Si_3≡Si• + OH near the Si2N2O/Si(001) interface, 1.0 angstroms inside the silicon from interface 2 by HSE06 (remark: one site in one model; the site was built around H, so may be tight; a lower structure may be missing; its depth differs with its charge; not checked against measurements) => passivation ΔE referenced to molecular O2 and H2, midgap Fermi level of Si, negative if exothermic -3.83 eV, defect passivation energy with H2O as the reactant and 1/2 H2 as the byproduct (Fermi energy at the center of the silicon bandgap, negative if exothermic) -1.22 eV